| Crystal | Symmetry | Case | Functional | Remark | Result |
|---|---|---|---|---|---|
| Ir4Ga3Zn | P4/mmm | - | GGA-PBEsol | - | mass per unit volume 15.89 g cm⁻³; ⟨d_NN⟩ 2.585 Å; lattice constant a 3.010 Å; lattice constant c 12.04 Å; average nearest-neighbor distance at the 8-coordinate Zn site 2.620 Å |
| CsNaTeBr4Cl2 | C2 | - | HSE | - | mass per unit volume 3.057 g cm⁻³; ⟨d_NN⟩ 2.755 Å; lattice constant a 7.233 Å; b lattice parameter 12.91 Å; lattice constant c 7.850 Å; cell angle beta (conventional cell) 92.78 deg |
| double perovskite Ba2HoSbO6 | - | -4.5% biaxial strain in the (001) plane | GGA-PBEsol | not the ground state | mass per unit volume 7.878 g cm⁻³; ⟨d_NN⟩ 2.144 Å; shortest O–neighbor distance in the first coordination shell 1.918 Å; longest O–neighbour distance in the first coordination sphere 2.270 Å; ε_zz (z normal to the (001) plane) 2.783 % |
| Li2InGaO4 | I-4 | - | HSE | - | mass per unit volume 4.610 g cm⁻³; ⟨d_NN⟩ 1.916 Å; lattice constant a 4.543 Å; lattice constant c 9.161 Å; average nearest-neighbor distance at the 4-coordinate O site 1.975 Å |
| Ga2BSb3 | Imm2 | - | r²SCAN | - | mass per unit volume 5.739 g cm⁻³; ⟨d_NN⟩ 2.415 Å; lattice constant a 4.102 Å; b lattice parameter 12.36 Å; lattice constant c 5.884 Å; first-shell ⟨d⟩ at the Sb site 2.446 Å |
| Sr3PbO4 | Amm2 | - | r2SCAN+rVV10 | - | mass per unit volume 6.455 g cm⁻³; ⟨d_NN⟩ 2.452 Å; lattice constant a 5.121 Å; b lattice parameter 7.377 Å; lattice constant c 7.274 Å; mean nearest-neighbour (NN) distance of lead for a coordination number of 4 2.417 Å |
| CuAt | F-43m | - | r²SCAN | - | mass per unit volume 7.472 g cm⁻³; ⟨d_NN⟩ 2.703 Å; lattice constant a 6.242 Å; average nearest-neighbor distance at the 4-coordinate Cu site 2.703 Å |
| RbNaH2 | Amm2 | - | r²SCAN | - | mass per unit volume 2.222 g cm⁻³; ⟨d_NN⟩ 2.478 Å; lattice constant a 6.513 Å; b lattice parameter 11.47 Å; lattice constant c 6.628 Å; mean nearest-neighbour (NN) distance of sodium for a coordination number of 6 2.644 Å |